With HSE06, we obtain for CsRb2ScF6 (Fm-3m) a ρ of 3.468 g cm⁻³, a nearest-neighbor distance averaged over all atoms of 2.373 Å, a cell length a of 9.606 Å, a mean separation ⟨d⟩ between cesium and its 6 closest neighbors of 2.788 Å and a mean separation ⟨d⟩ between rubidium and its 6 closest neighbors of 3.418 Å.